Simulation summary

1. WPd6Zn in P4/mmm, no. 123: r2SCAN meta-GGA 450 nm reflectance 66 %, 550 nm reflectance 64 %, 633 nm reflectance 62 %, 650 nm reflectance 62 %
2. Tl3Sr2PaO6 in C2/m, no. 12: HSE06 hybrid DFT calculated band gap E_g 2.87 eV